Ba2Sc2Sn2O (space group I4/mmm, tetragonal) by r2SCAN (remark: doubtful) -> refractive index at 589 nm 3.146
Ti2Ru6C (space group Fm-3m, cubic) by r2SCAN (remark: doubtful: two programs disagree under PBEsol) -> refractive index at 589 nm 6.050, extinction coefficient at 589 nm 3.857, extinction coefficient at 193 nm 2.442
V3GaC (space group Cmcm, orthorhombic) by PBEsol -> refractive index at 589 nm 3.299, refractive index at 193 nm 1.898
CuAu-type NbIr, uniaxially strained by -1% along [001] by PBEsol (remark: doubtful: two programs disagree under PBEsol) -> refractive index at 589 nm 4.388, extinction coefficient at 589 nm 3.213
InB3NP3 (space group Pm, monoclinic), at 3 GPa by SOGGA (remark: doubtful) -> refractive index at 589 nm 3.458, extinction coefficient at 589 nm 1.764
ScHfIn4 (space group F-43m, cubic) by r2SCAN (remark: doubtful: two programs disagree under PBEsol) -> refractive index at 589 nm 4.028
CaHgGe (space group Pnma) by r2SCAN (remark: doubtful) -> refractive index at 589 nm 4.261, extinction coefficient at 589 nm 3.691
InB2 (space group P6/mmm) by PBEsol (remark: doubtful) -> refractive index at 589 nm 0.524
Ga2B3N3P2 (space group I-4m2) by r2SCAN (remark: doubtful) -> refractive index at 589 nm 2.502, extinction coefficient at 589 nm 0.365
Ca2PbBiO6 (space group R3) by r2SCAN (remark: doubtful: two programs disagree under PBEsol) -> refractive index at 589 nm 2.298, extinction coefficient at 589 nm 0.358